Simulation summary

bare Pt(110), recoil ejection of Pt from the surface, kick along the outward normal to the Pt atom, which has 7 Pt-Pt bonds to the surface and is outermost, 0.87 nm² cell at 0 K, one trajectory after a recoil of 6.973 eV / r2SCAN molecular dynamics / F_restoring on Pt at t = 22.17 fs 2.36 eV/Å / F_restoring on Pt at t = 41.23 fs 2.71 eV/Å / F_restoring on Pt at t = 67.28 fs 2.45 eV/Å / F_restoring on Pt at t = 98.28 fs 1.94 eV/Å / F_restoring on Pt at t = 128.06 fs 1.57 eV/Å / F_restoring on Pt at t = 176.06 fs 1.19 eV/Å